Calculated properties

r2SCAN predicts that Ru (space group Fm-3m) (under (111)[1-10] shear, all other stress components relaxed) has a separation of the neighboring ruthenium atoms pulled apart most when sheared to 0% strain of 2.676 Å, a separation of the neighboring ruthenium atoms pulled apart most when sheared to 1.4% strain of 2.690 Å, a separation of the neighboring ruthenium atoms pulled apart most when sheared to 3.5% strain of 2.713 Å and a separation of the neighboring ruthenium atoms pulled apart most when sheared to 7% strain of 2.753 Å.

ωB97M-V/SMD//B3LYP-D4 gives the oxidation of the Si-H bond in the SiGe cluster model SiH(GeH3)(OH)-H by aqueous peracetic acid (with 3 extra water molecules treated explicitly, 1 mol L⁻¹ etchant, oxidation via a multistep mechanism) (remark: this method missed its lab check) an electronic energy of the pre-reaction complex with respect to the separated reactants of -35.6 kJ mol⁻¹, an E_el(TS1) − E_el(separated reactants) for Si–O bond formation with 2 H transfers of 15.2 kJ mol⁻¹, a ΔE_el (separated reactants → INT1 adduct) of 7.6 kJ mol⁻¹, a TS2 electronic energy (2 × H transfer, vs. free reactants) of 8.2 kJ mol⁻¹, a ΔE_el(separated reactants → adduct IM2) of -25.4 kJ mol⁻¹ and an electronic energy of the third transition state relative to the separated reactants (H-O forms, Si-H breaks, O-O breaks and 3 H transfers) of 47.3 kJ/mol.